First-principles data

When the recoil ejection of SiF2 from the surface of rearranged form of amorphous Si3N4 with NH2 and NH, then modified (added HF: 6.9 per nm²) (kick along the outward normal to the group SiF2 as a whole, which has 2 Si-N bonds to the surface and whose Si lies 3.41 Å below the highest atom, 1.16 nm² cell at 0 K, one trajectory after a recoil of 14.59 eV) is calculated with r2SCAN molecular dynamics (remark: a learned potential made the glass), the polar ejection angle θ of SiF3 at the moment of escape is 25 degrees, the surface-parallel component of the SiF3 translational energy at escape is 0.11 eV, the ro-vibrational KE of SiF3 upon detachment from the surface is 0.44 eV, the lattice kinetic energy as the departing SiF3 clears the slab is 3.07 eV and the maximum slab-atom displacement d_max as the SiF3 clears the surface is 2.14 Å.